ScAlN2 (010) (Cm), 10.2 Å film by PBEsol => E_vac − E_CBM 1.99 eV
LaSbRu2O6 (R3) by PBE (remark: doubtful: the average over energy may be far from the value at the Fermi level itself, and can even change the other way) => density of states N(E) averaged over approximately EF ± 0.4 eV 0.646 states/eV per atom
calcium diantimonide, film, in (010) orientation,, about 9 Å thick, with Ba for the outermost Ca by LDA => calculated band gap 0.00 eV
GeSiO4 (110) (C2221), 15.0 Å film by HSE06@PBE => VBM depth below vacuum 9.68 eV
La5YO9 (Cm) by r2SCAN => unit-cell parameter a 13.86 Å, b 3.909 Å, unit-cell edge length c 9.084 Å
Hf3TiNb2N6 (C2/m) by PET-OMAD-S (machine-learned potential) => bulk modulus K 257 GPa
WSi3C4 (P3m1), Al atom occupying a Si lattice site (AlSi) (site 3 of 6), 16.7% Al by SCAN => density of states N(E) averaged over approximately EF ± 0.4 eV 0.264 states/eV per atom
AlGa5As6 (010) (Cm), 6.1 Å film by HSE06@PBE => VBM depth below vacuum 5.48 eV
VSiC2 (P3m1) by PBEsol => bulk modulus K 216 GPa
InGa4As4P (I-4) by PBE (remark: doubtful: it includes the strain energy of another functional's geometry) => alloy formation enthalpy from the I-4 parent compounds InGa4As5 and InGa4P5 4.145 meV per atom
Ge3Si3N8 (P-6), neutral N on the Ge site (NGe), 28-atom cell, from the pure elements by revTPSS (remark: doubtful: it includes the strain energy of another functional's geometry) => formation energy 7.06 eV
CaPt5 (P6/mmm) by PBEsol => unit-cell parameter a 5.310 Å, unit-cell edge length c 4.377 Å [measured: a = 5.322, c = 4.368 Å (Cu5Ca type)]
sodium metathioborate (110) (P21/c), 8.5 Å film by LDA (remark: doubtful: it includes the strain energy of another functional's geometry) => E_surf 0.41 J m-2
Mo4Se5S3 (Cm), Sb atom occupying a Mo lattice site (SbMo) (site 2 of 4), 1 in 8 by r2SCAN+rVV10 => total magnetic moment per cell 1 μ_B, maximum atom-resolved spin moment 0.275 μ_B
rock-salt zinc(II) oxide (001), 14.9 Å film by PBEsol => average distance from each atom to its closest neighbor 2.126 Å, separation of the film's two opposite outermost atomic planes 12.86 Å, shortest interatomic distance 2.105 Å
rock-salt silver(I) chloride (001) (Fm-3m), 16.8 Å film by LDA => VBM depth below vacuum 5.92 eV [measured: AgCl (Fm-3m): ionisation energy = 7.55 eV (UPS)]